Calculated properties

formula; symmetry; system; functional; remark; result
amorphous In-Zn oxide (In:Zn = 1:3); -; "O atom (bonded to 1 In and 3 Zn; 3.97 Å from the defect) at interstitial H (charge -1; as a hydroxyl; nearest metals Zn at 2.5 Å, In at 2.5 Å, Zn at 2.6 Å, In at 2.7 Å and Zn at 2.7 Å)"; LAK on r²SCAN geometries; "such values missed their lab check; a learned potential made the glass; it may ionize in a larger cell; metals trap two of the electrons, and in HSE06 such forms are almost never as stable as charge +1"; quadrupole coupling C_Q of ¹⁷O -2.49 MHz
clean amorphous Al2O3; -; "surface Al atom (bonded to 3 O, and to Cl of the adsorbate; 0.2 Å below the adsorbate-free surface's top heavy atom) beside reacted ZrCl4 (split into Cl3Zr (on Al and O) and Cl (on Al)), adsorption density 0.90 nm⁻²"; r²SCAN on r²SCAN+rVV10 geometries; "one small patch, and a learned potential made the glass; other products may be lower"; "Bader charge of Al (ground state) 2.46 e; Bader charge of Al (with the core hole, counting its charge) 2.86 e"
clean (10-10) surface of β-Si3N4; -; "C atom (in C5H7O2; bonded to 3 H and C; one of 2 alike) of reacted acetylacetone (enol) (split into C5H7O2 (on Si) and H (on N)), adsorption density 0.76 nm⁻²"; HSE06 ΔSCF on r²SCAN+rVV10 geometries; "its lab check passed, but had no case like this; other products may be lower; less sure, as electrons probably drifted into a level that the hole pulls down"; core-level C 1s binding energy (from the vacuum level of the adsorbate-free surface, calibrated to one measured line) 291.23 eV
InP (indium monophosphide); -; Si-on-P substitution (Si(P)), charge 0, spin 1/2, about Cs symmetry, nucleus: P with 4 In at 2.55 to 2.57 Å, 4.16 Å from the atom with the most spin; PBEsol on HSE06 geometries; "sensitive to the k-mesh; the isotropic part lacks core polarization; in a test radical the isotropic part was over 25% off the all-electron value"; "isotropic ³¹P hyperfine coupling a 7.02 MHz; axial ³¹P hyperfine coupling b (A∥ = a + 2b) 8.95 MHz"
cleavage of Si2Cl6* to 2 SiCl3* on Si-terminated C54-TiSi2(111) at 1.7 C6H6 nm⁻² precoverage; -; slab area 1.82 × 10⁻¹⁴ cm² per cell; RPBE//rev-vdW-DF2; "only an estimate, as no saddle converged; the reactant is unbound in this method, so this means little"; activation barrier from the adsorbed reactant 1.26 eV
a Ga dangling bond (backed by three N) near the interface of SiO2 on GaN(1-100); -; 0.7 Å into the GaN from interface 1, total charge +1, reaction: Ga-H + H on an anion → bare Ga + H2; HSE06; "one path at one site in one model; the H2 is bound to the site; not checked against measurements"; "energy of the initial state relative to the neutral dangling bond alone, H2 in the gas and a hole at the valence edge of GaN -3.06 eV; energy of the transition state relative to the neutral dangling bond alone, H2 in the gas and a hole at the valence edge of GaN -2.79 eV; energy of the final state relative to the neutral dangling bond alone, H2 in the gas and a hole at the valence edge of GaN -2.84 eV"
amorphous HfO2 with 6.7 OH per nm²; -; reaction O-H* + AlMe2Cl → O-AlMeCl* + CH4 (first ligand exchange), 1.19 nm² cell; rev-vdW-DF2//r²SCAN+rVV10; "r2SCAN+rVV10 missed its lab check on barriers; one patch of a glass that a learned potential made; other bonds change too"; "activation barrier (from the adsorbed state) 0.68 eV; transition-state energy (relative to the separated reactants) -1.33 eV; reverse barrier (from the adsorbed products) 1.93 eV"
amorphous Ga2O3; -; "Ga atom (bonded to 4 O; 2.51 Å from the defect) at interstitial H (charge -1; as a hydroxyl; nearest metals Ga at 2.5 Å, Ga at 2.5 Å, Ga at 2.7 Å, Ga at 2.9 Å and Ga at 3.1 Å)"; HSE06 on r²SCAN geometries; "such values missed their lab check; a learned potential made the glass; metals trap two of the electrons"; quadrupole coupling C_Q of ⁷¹Ga 20.9 MHz
SiCl3F* → SiCl2F* + Cl* on Si-terminated HfSi(210) (b < c < a); -; -; RPBE//rev-vdW-DF2; the saddle is mainly another motion than the bond's breaking; energy of the transition state relative to the gas-phase reactant 0.56 eV
AlN(000-1) under H coverage; -; reaction GaCl(g) + H* → GaHCl* (insertion in a surface bond) at a surface N atom, one top atom in four left bare, the rest capped with H, 1.00 nm² cell; transition-state theory on rev-vdW-DF2//r²SCAN+rVV10; not checked against measurements; "log10 of the rate of crossing the barrier in s⁻¹ (from the gas at 1 Torr, per free site, 1100 °C) 1.3; log10 of the rate of crossing the barrier in s⁻¹ (from the gas at 1 Torr, per free site, 1350 °C) 1.6; log10 of the rate of crossing the barrier in s⁻¹ (from the gas at 1 Torr, per free site, 1600 °C) 1.8; log10 of the rate constant of crossing the barrier in s⁻¹ (from the adsorbed state, 1100 °C) 7.0; log10 of the rate constant of crossing the barrier in s⁻¹ (from the adsorbed state, 1350 °C) 7.9; log10 of the rate constant of crossing the barrier in s⁻¹ (from the adsorbed state, 1600 °C) 8.6"
AlMe2(OiPr) adsorbed on fluorinated rutile TiO2(110), with 5.2 terminal F and 5.2 bridging F per nm²; -; coverage 0.87 per nm², reacted: split into AlC3H7O (on F and O) and C2H6 (unbound), 2 Al-C bonds opened and 1 C-C bond formed; r²SCAN+rVV10; "not checked against measurements; electrons probably enter the slab's conduction band, so it's sensitive to the cell and method; depends on the slab's thickness; counts from the monomer, though the vapour can be largely dimers; the surface is metastable, as it has a lower form; other products may be lower"; reactive adsorption energy from the gas (negative if exothermic) -4.57 eV
reconstructed fluorinated wurtzite ZnO(10-10) surface bearing F, after adsorption of 3.0 HF molecules per nm²; -; reaction HF(g) → HF(surface, split or whole), periodic surface cell, 1.34 nm² in area; rev-vdW-DF2//r²SCAN+rVV10; "not checked against measurements; a rebuilt layer, which a real surface needn't reach"; "mean reaction energy (from zero up to this coverage) -0.64 eV; mean reaction energy (from 1.5 per nm² up to this coverage) -0.62 eV"
gaseous Pd(OH)(dmap); -; name: (1-dimethylamino-2-propoxo)(hydroxo)palladium; G0W0@ωB97X-D3(BJ)//ωB97X-D3(BJ); not checked against measurements; "binding energy of occupied level 25 (counted from the highest, with levels of like energy grouped) 28.2 eV; binding energy of occupied level 26 (counted from the highest, with levels of like energy grouped) 28.9 eV; binding energy of occupied level 27 (counted from the highest, with levels of like energy grouped) 30.0 eV"
hexagonal Re (rhenium); P6_3/mmc; N interstitial migration; r²SCAN; this method missed its lab check on diffusivities; "migration barrier for diffusion in three dimensions (without zero-point energy) 1.96 eV; migration barrier for diffusion in three dimensions (with zero-point energy) 1.93 eV"
diamond(001)-2×1 with H on all other surface sites; -; reaction H(g) + Cl* → HCl(g) (abstraction by a radical) at a surface C atom, H on an adjacent C, 1.01 nm² surface cell; HSE06-D3(BJ)//r²SCAN+rVV10; not checked against measurements; "adsorption energy before reaction (negative if bound) -0.02 eV; reaction energy (from the separated reactants to the separated products) -0.54 eV; reaction energy (from the separated reactants to the adsorbed products, before desorption) -0.72 eV; desorption energy of the gaseous product 0.18 eV"
1T-TiS2 monolayer, free-standing, with adjacent upper-face and lower-face S vacancies at minimum separation and one Cd atom; -; at its adsorption site; r²SCAN+rVV10; this method missed its lab check; distance from the sheet's mid-plane 1.91 Å